DFT results

With r²SCAN, we obtain for Sn on Ga's site with added H near the interface of amorphous SiO2 on β-Ga2O3(-201) (interface 1, 2.6 Å deep in β-Ga2O3) (remark: one site in one model; a metastable level in HSE06; includes a wider rearrangement of the stack; its depth differs with its charge; the same calculation in HSE06 missed its lab check) a thermodynamic transition level ε(+1/0) relative to the β-Ga2O3 VBM of 2.69 eV.